{"formula": "Pd2PtTe2", "sg": "Ibam", "xc": "DFT-r2SCAN", "avg. Bader charge (Pd) [e]": -0.09, "avg. Bader charge (Pt) [e]": -0.42, "avg. Bader charge (Te) [e]": 0.30}
{"formula": "Ca3AlN3", "sg": "P21/c", "xc": "DFT-r2SCAN", "avg. Bader charge (Ca) [e]": 1.42, "avg. Bader charge (Al) [e]": 2.42, "avg. Bader charge (N) [e]": -2.23}
{"formula": "Ca2NiIrSn4", "sg": "Amm2", "xc": "DFT-r2SCAN", "avg. Bader charge (Ca) [e]": 1.37, "avg. Bader charge (Ni) [e]": -0.70, "avg. Bader charge (Ir) [e]": -1.55, "avg. Bader charge (Sn) [e]": -0.12}
{"formula": "zinc chromite", "sg": "Fd-3m", "xc": "r2SCAN+U", "avg. Bader charge (Zn) [e]": 1.35, "avg. Bader charge (Cr) [e]": 1.85, "avg. Bader charge (O) [e]": -1.26}
{"formula": "cesium thioantimonate(V)", "sg": "Pnma", "xc": "r2SCAN+rVV10", "avg. Bader charge (Cs) [e]": 0.82, "avg. Bader charge (Sb) [e]": 1.64, "avg. Bader charge (S) [e]": -1.02}
{"formula": "ZnNiF4", "sg": "Cmmm", "xc": "r2SCAN+U", "avg. Bader charge (Zn) [e]": 1.53, "avg. Bader charge (Ni) [e]": 1.51, "avg. Bader charge (F) [e]": -0.76}
{"formula": "Hf6Zn5In", "sg": "Immm", "xc": "DFT-r2SCAN", "avg. Bader charge (Hf) [e]": 0.99, "avg. Bader charge (Zn) [e]": -0.98, "avg. Bader charge (In) [e]": -1.03}
{"formula": "CuZn2GaSe4", "sg": "R3m", "xc": "DFT-r2SCAN", "avg. Bader charge (Cu) [e]": 0.42, "avg. Bader charge (Zn) [e]": 0.82, "avg. Bader charge (Ga) [e]": 0.95, "avg. Bader charge (Se) [e]": -0.75}
{"formula": "Y2Rh5InGe2", "sg": "P4/mbm", "xc": "DFT-r2SCAN", "avg. Bader charge (Y) [e]": 1.75, "avg. Bader charge (Rh) [e]": -0.80, "avg. Bader charge (In) [e]": 0.42, "avg. Bader charge (Ge) [e]": 0.04}
{"formula": "Sr6Ca2Co5Fe3O24", "sg": "P1", "xc": "r2SCAN+U", "avg. Bader charge (Sr) [e]": 1.63, "avg. Bader charge (Ca) [e]": 1.64, "avg. Bader charge (Co) [e]": 1.75, "avg. Bader charge (Fe) [e]": 1.96, "avg. Bader charge (O) [e]": -1.15}
{"formula": "Cu3Ag", "sg": "P21/m", "xc": "DFT-r2SCAN", "avg. Bader charge (Cu) [e]": 0.02, "avg. Bader charge (Ag) [e]": -0.07}
{"formula": "KCr5O8", "sg": "C2/m", "xc": "r2SCAN+U", "avg. Bader charge (K) [e]": 0.88, "avg. Bader charge (Cr) [e]": 1.82, "avg. Bader charge (O) [e]": -1.25}
{"formula": "Ag2MnSiSe4", "sg": "I-42m", "xc": "r2SCAN+rVV10", "avg. Bader charge (Ag) [e]": 0.33, "avg. Bader charge (Mn) [e]": 1.14, "avg. Bader charge (Si) [e]": 2.19, "avg. Bader charge (Se) [e]": -1.00}
{"formula": "MgPdAgZn", "sg": "F-43m", "xc": "DFT-r2SCAN", "avg. Bader charge (Mg) [e]": 1.60, "avg. Bader charge (Pd) [e]": -1.12, "avg. Bader charge (Ag) [e]": -0.68, "avg. Bader charge (Zn) [e]": 0.20}
{"formula": "NbCoP2", "sg": "Pnma", "xc": "DFT-r2SCAN", "avg. Bader charge (Nb) [e]": 1.35, "avg. Bader charge (Co) [e]": 0.10, "avg. Bader charge (P) [e]": -0.73}
{"formula": "La2RhAu3Ga4", "sg": "P-4m2", "xc": "DFT-r2SCAN", "avg. Bader charge (La) [e]": 1.65, "avg. Bader charge (Rh) [e]": -0.77, "avg. Bader charge (Au) [e]": -1.24, "avg. Bader charge (Ga) [e]": 0.29}
{"formula": "Y2PtGa10", "sg": "I4/mmm", "xc": "DFT-r2SCAN", "avg. Bader charge (Y) [e]": 1.68, "avg. Bader charge (Pt) [e]": -1.43, "avg. Bader charge (Ga) [e]": -0.19}
{"formula": "Y3Au7Si4", "sg": "C2/m", "xc": "DFT-r2SCAN", "avg. Bader charge (Y) [e]": 1.80, "avg. Bader charge (Au) [e]": -0.87, "avg. Bader charge (Si) [e]": 0.17}
{"formula": "C12H10Br2O6", "sg": "P21/c", "xc": "r2SCAN+rVV10", "avg. Bader charge (C) [e]": 0.53, "avg. Bader charge (H) [e]": 0.04, "avg. Bader charge (O) [e]": -1.16, "avg. Bader charge (Br) [e]": 0.05}
{"formula": "C24H16O4", "sg": "C2", "xc": "r2SCAN+rVV10", "avg. Bader charge (C) [e]": 0.15, "avg. Bader charge (H) [e]": 0.08, "avg. Bader charge (O) [e]": -1.19}
{"formula": "SrY2Rh9", "sg": "R-3m", "xc": "DFT-r2SCAN", "avg. Bader charge (Sr) [e]": 1.35, "avg. Bader charge (Y) [e]": 1.72, "avg. Bader charge (Rh) [e]": -0.53}
{"formula": "RuRhPt2", "sg": "R3m", "xc": "DFT-r2SCAN", "avg. Bader charge (Ru) [e]": 0.24, "avg. Bader charge (Rh) [e]": 0.04, "avg. Bader charge (Pt) [e]": -0.14}
{"formula": "CeGdCu2O2Te2", "sg": "P4mm", "xc": "DFT-r2SCAN", "avg. Bader charge (Ce) [e]": 1.98, "avg. Bader charge (Gd) [e]": 2.05, "avg. Bader charge (Cu) [e]": 0.24, "avg. Bader charge (O) [e]": -1.36, "avg. Bader charge (Te) [e]": -0.89}
{"formula": "EuCrO3", "sg": "Pnma", "xc": "r2SCAN+U", "avg. Bader charge (Eu) [e]": 2.03, "avg. Bader charge (Cr) [e]": 1.89, "avg. Bader charge (O) [e]": -1.30}